First-principles data

Compound & Space group & Functional & Formation energy [eV per atom] \\
\hline
Zn₅Pd₄IrMn₂ & P4/mmm, No. 123 & r²SCAN & -0.5 \\